Compound	Space group	Theory	Mean nearest-neighbour distance of Ge [Å]	Mean nearest-neighbour distance of Pb [Å]
In2PbGeI4Br2	Cm	DFT-r2SCAN	2.778	2.904